{"compound": "gaseous RhO", "system": "name: rhodium monoxide", "method": "PBE0-D3(BJ)//ωB97X-D3(BJ)", "adiabatic electron affinity [eV]": 1.31}
{"compound": "organosilicate glass (SiCOH) with CH2 as a quarter of its bridges (modelled as Si32C16O48H32)", "system": "reaction Si-C + HBr → Si-Br + H-C of one molecule with one Si-C bond, at one 1.85 Å bond picked as typical, with the attacked Si bonded to 2 O and 2 C, and the leaving C to 2 H and 2 Si at angles of 110°, 110° and 111° to the bond", "method": "rev-vdW-DF2 on r2SCAN+rVV10 geometries", "remark": "barely checked against measurements; the glass is a bond-switching model; probably about 0.2 eV too low, to judge by coupled cluster on molecules", "transition-state energy (relative to the free gas and the empty glass) [eV]": 1.43, "activation barrier (from the molecule's lowest state beside the bond) [eV]": 1.96}
{"compound": "3C-SiC", "space_group": "F-43m", "system": "B on Si's site next to B on Si's site, 3C polytype, charge -1, spin 1/2, about Cs symmetry, nucleus: B with 4 C at 1.67 to 1.79 Å, part of the defect, 1.67 Å from the atom with the most spin", "method": "r2SCAN on HSE06 geometries", "quadrupole coupling eQVzz/h of ¹¹B [MHz]": -0.58, "net spin on the atom (in its Voronoi cell) [electrons]": -0.011}
{"compound": "the reaction Al(CH3)3* → Al(CH3)2* + CH3* on Mo(321) precovered with 3.0 (CH3)3CN per nm²", "system": "1.67 nm² cell", "method": "rev-vdW-DF2", "remark": "the layer has a lower arrangement that the search missed; the layer rearranges into a higher form than its reference, and a lower one may exist; the search may have missed a lower arrangement of the layer", "Al-C distance in the transition state (breaking bond) [Å]": 2.50, "magnitude of the transition state's imaginary frequency (rigid slab) [cm-1]": 64, "net Bader charge on the adsorbate in the transition state [e]": -0.20, "zero-point correction to the forward barrier [eV]": 0.02}
{"compound": "amorphous In-Ga-Zn-O (In:Ga:Zn = 2:3:1)", "system": "Zn atom (bonded to 4 O at 1.85 to 2.13 Å), pristine, quenched model 8", "method": "r2SCAN with semicore states", "remark": "such values missed their lab check; a learned potential made the glass", "quadrupole coupling C_Q of ⁶⁷Zn [MHz]": -34.0}
{"compound": "(2×2)-O/Ru(0001) (0.25 ML, hcp hollow)", "system": "S atom (bonded to O and 2 Cl) of intact adsorbed SOCl2, adsorbed at an areal density of 0.99/nm²", "method": "r2SCAN+rVV10", "remark": "at best metastable, as a reacted form is lower", "bond length S-O [Å]": 1.48, "shortest bond length S-Cl [Å]": 2.08, "longest bond length S-Cl [Å]": 2.10, "height above the adsorbate-free surface's top heavy atom [Å]": 1.6}
{"compound": "a shorted capacitor of tetragonal (P4mm) PbTiO3 (001) between Ru-ended RuAl(001) electrodes", "system": "16 cation planes thick, ending in TiO2 below and PbO above, CsCl-type RuAl strained to fit the film, abrupt single-domain model, polarized toward the top interface", "method": "RPBE on r2SCAN+rVV10 geometries", "remark": "the same calculation in HSE06 missed its lab check; the electrode is strained by up to 8.0%", "electron barrier (interface that the polarization points away from) [eV]": 0.64, "electron barrier (interface that the polarization points toward) [eV]": 0.40, "hole barrier (interface that the polarization points away from) [eV]": 1.14, "hole barrier (interface that the polarization points toward) [eV]": 1.37}
{"compound": "alpha-quartz SiO2", "system": "Ge-on-Si substitution next to a Mg-on-Si substitution, charge -1, spin 1/2, about C1 symmetry, nucleus: Si with 4 O at 1.61 to 1.63 Å, 3.76 Å from the atom with the most spin", "method": "r2SCAN on HSE06 geometries", "remark": "HSE06, which gave the structure, may spread the hole too far", "net spin on the atom (in its Voronoi cell) [electrons]": -0.001}
{"compound": "bare AlN(10-10)", "system": "C atom (bonded to O and 2 C) of intact adsorbed hexafluoroacetylacetone (enol), coverage 1.08 per nm²", "method": "PBEsol ΔSCF on r2SCAN+rVV10 geometries", "remark": "its lab check passed, but had no case like this; at best metastable, as a reacted form is lower; less sure, as electrons probably drifted into a level that the hole pulls down", "core-level C 1s binding energy (from the vacuum level of the adsorbate-free surface, calibrated to one measured line) [eV]": 291.78}
{"compound": "Ta(110) with 3.3 F per nm² on its terrace", "system": "etch step *TaF + *F → TaF2(g) (the Ta is an adatom, and takes F from the terrace), 1.23 nm² cell", "method": "r2SCAN+rVV10", "Ta-F distance at the transition state (a bond that the reaction forms) [Å]": 2.68, "Ta-F distance at the transition state (a bond that the reaction breaks, shorter of two) [Å]": 2.26, "Ta-F distance at the transition state (a bond that the reaction breaks, longer of two) [Å]": 4.00, "lower bound on the transition state's imaginary frequency [cm-1]": 104}
{"compound": "cubic MgO", "space_group": "Fm-3m, #225", "system": "Ga-on-Mg substitution next to a N-on-O substitution, charge +1, spin 1/2, about C2v symmetry, nucleus: Mg with 5 O at 2.04 to 2.13 Å and 1 N at 2.17 Å, 2.17 Å from the atom with the most spin, mean of 4 alike", "method": "hybrid DFT (HSE06)", "net spin on the atom (in its Voronoi cell) [electrons]": 0.015, "net p spin on the atom (in its PAW sphere) [electrons]": 0.003, "net d spin on the atom (in its PAW sphere) [electrons]": 0.002}
{"compound": "monolayer WS2 with an adsorbed Mo_3 cluster", "system": "most stable configuration found, no reaction with the surface", "method": "rev-vdW-DF2", "remark": "the same calculation in r2SCAN+rVV10 missed its lab check", "binding energy per atom against isolated adatoms (positive if bound) [eV]": 2.04}
{"compound": "tetragonal TiAl", "space_group": "P4/mmm, #123", "system": "L1_0 structure, equibiaxial tension in the (110) plane, stress-free along the normal", "method": "DFT (r2SCAN)", "strain energy (at 0.8% biaxial strain) [meV/atom]": 1.5, "strain energy (at 2% biaxial strain) [meV/atom]": 9.2, "strain energy (at 4% biaxial strain) [meV/atom]": 35.8}
{"compound": "gas-phase ligand exchange Sc(Me-amd)Cp2 + AlH3 → ScHCp2 + AlH2(Me-amd)", "system": "Me-amd: N,N'-dimethylacetamidinate", "method": "PW6B95-D3(BJ)//ωB97X-D3(BJ)", "remark": "not checked against measurements", "reaction enthalpy at 298 K [kJ/mol]": 0.7}
{"compound": "clean β-Ga2O3(010) surface", "system": "surface Ga atom (bonded to 5 O, and to F of the adsorbate; 1.6 Å below the adsorbate-free surface's top heavy atom) beside reacted NF3 (split into NO (with O from the slab, with no bond to the surface) and 3 × F (on Ga)), adsorbed at an areal density of 0.73/nm²", "method": "PBEsol ΔSCF on r2SCAN+rVV10 geometries", "remark": "its lab check passed, but had no case like this; the surface is metastable, as it has a lower form; its calibration, in a metal, may not carry over; other products may be lower", "core-level Ga 2p3/2 binding energy (from the vacuum level of the adsorbate-free surface, calibrated to one measured line) [eV]": 1123.38}
{"compound": "tetragonal ordered Ga0.5Al0.5Sb", "space_group": "P-4m2, #115", "system": "Na-on-Ga substitution, alloy with ordered site occupancies", "method": "hybrid DFT (HSE06)", "remark": "a further charge may be stable", "highest stable charge [e]": 0.00, "lowest stable charge [e]": -2}